r2SCAN+rVV10 predicts that tetragonal YCuAlP [P4/nmm] has a calculated band gap of 0.0 eV.
r²SCAN predicts that Ta6MnCo9Si2 [P-3m1] has a calculated band gap of 0.0 eV.
HSE06 gives orthorhombic K2NaScO3 [Cmme] a calculated band gap of 4.2 eV.
r2SCAN+rVV10 gives tetragonal ZnSnSe2 [I4/mcm] a calculated band gap of 0.0 eV.
r2SCAN+rVV10 predicts that BiNbSbSe6 [P1] has a calculated band gap of 0.0 eV.
r²SCAN gives BaVC [P42/mmc] a calculated band gap of 0.0 eV.
r2SCAN+rVV10 predicts that ZnRh2SiS6 [P21/c] has a calculated band gap of 0.6 eV.
r²SCAN predicts that hexagonal Be19N12S [P6_3/mmc] has a calculated band gap of 3.9 eV.